First-principles data

c-silicon was studied in PET-OMat-S (machine-learned potential), where its energy per atom referenced to the I-43m structure equals -85.22 meV/atom.